When HfTi4O10 in P-421m is calculated with r2SCAN meta-GGA, the density ρ is 5.41 g/cm^3 and the cohesive energy (E_coh) is 6.96 eV per atom.
When K2S2O7 (001) in C2/c is calculated with r2SCAN meta-GGA, the γ_surf is 0.25 J/m2.